Compound	Symmetry	System	Functional	Remark	ΔH_f [eV/atom]
BiO3Y	P3m1	1/1 superlattice	GGA-PBEsol	-	-2.43
MnCu4ZnInGa	P4/mmm	1 + 1 superlattice	AM05	doubtful: it includes the strain energy of another functional's geometry	0.00